r²SCAN+rVV10 predicts that Rb₂Cu₃Se₃ (rubidium copper selenide) (Cmcm) has a least plasma energy over polarisations of 0.07 eV, a ratio of the second-greatest to the greatest of the three principal plasma energies of 0.83, a share of sunlight that a flat surface absorbs of 65 %, a transmittance of daylight through a film 10 nm thick of 96 %, a plasmonic quality −ε1/ε2 at 633 nm of 0.00 and a reflectance at 633 nm of 5 %.